DFT results

We ran harmonic transition-state theory on r2SCAN+rVV10//rev-vdW-DF2 on the reaction HCOOH* → HCO* + OH* on Mo(110) precovered with 1.1 PhMe per nm² (periodic surface cell of 1.75 square nanometres) (remark: the same calculation in rev-vdW-DF2 missed its lab check on clean surfaces' barriers; any barrier to entering the layer is left out) and found that its log10 γ (reaction probability per gas-phase collision with the surface, no blocking by the layer, 300 °C) is 0.0.